Calculated properties

We ran RPBE on interfacial Zr in the Al(111)/Ti-TiN(111) coincidence interface (Ti-terminated TiN) (one solute atom per 0.90 nm², matched at 13:12 surface cells, rotated by 16.1°, TiN strained by -1.7% and -1.7%) (remark: not checked against measurements; an idealized interface, with no sites tried inside the TiN; may depend on the cell's size) and found that its minimum segregation energy over all sites, relative to a substitutional site in bulk Al (negative if bound) is -0.34 eV.

We ran DFT (r2SCAN) on the fcc Al Σ19(331)[11̄0] STGB containing a solute Mg atom (substituting for Al 3.9 Å from the boundary plane, one solute atom per 0.87 nm²) (remark: this method missed its lab check) and found that its dopant or impurity segregation energy, bulk Al substitutional site as zero (negative if trapped) is 0.01 eV.